DFT results

tetragonal NbAl3 (niobium trialuminide) (I4/mmm, No. 139) (D0_22 structure, biaxial tension in (001) with ε₁₁ = ε₂₂, σ₃₃ = 0 along the plane normal) was studied in RPBE, where its in-plane Cauchy stress (σ1 + σ2)/2 under 0.8% biaxial strain equals 2.40 GPa, its in-plane Cauchy stress (σ1 + σ2)/2 under 2% biaxial strain equals 5.67 GPa, its in-plane Cauchy stress (σ1 + σ2)/2 under 4% biaxial strain equals 10.2 GPa, its in-plane Cauchy stress (σ1 + σ2)/2 under 6% biaxial strain equals 13.9 GPa, its in-plane Cauchy stress (σ1 + σ2)/2 under 8% biaxial strain equals 16.7 GPa and its in-plane Cauchy stress (σ1 + σ2)/2 under 10% biaxial strain equals 18.8 GPa.